First-principles data

trigonal Ga$_2$Al$_2$SrBaO$_8$ (space group P$\bar{3}$)
functional: DFT-LDA
calculated lowest direct bandgap: 3.553 eV

tetragonal Ga$_3$NiSr (space group I4mm)
functional: DFT (PBEsol)
lowest zone-centre optic mode frequency (negative when imaginary): 88.39 1/cm
phonon-limited basal-plane resistivity at 300 K: 17.41 micro-ohm cm
ρ$_c$ (phonon-limited, 300 K): 20.95 micro-ohm cm
λ: 0.477
mean free path l$_e$ of conduction electrons at 300 K: 6.685 nm

CS14 (space group R-3m), at 6 GPa
functional: rVV10
remark: without LO-TO splitting
highest optical phonon frequency at Γ: 1489 1/cm

trigonal CsGeO$_6$I (space group P312)
functional: DFT (PBEsol)
remark: without LO-TO splitting
highest optical phonon frequency at Γ: 681 1/cm